{"compound": "Mg3ZnS4", "space_group": "R-3m", "method": "DFT (PBEsol)", "static dielectric constant κ": 22}
{"compound": "K2CaIBr3", "space_group": "Cm", "system": "uniaxial ε_[010] = +3%, ε_⊥ = 0", "method": "r2SCAN meta-GGA", "static dielectric constant κ": 8}